When NaLiTi2O4 in C2/m is calculated with GGA-PBE, the volume per atom is 10.1 Å³ per atom. When fluorine replacing oxygen (F_O) (site 1 of 10) in Ta₃VO₁₀ in Pm (dopant: F, 10%) is calculated with PBEsol+U, the M_tot per cell is 1 μ_B and the highest spin magnetic moment among all atomic sites is 1.013 μ_B.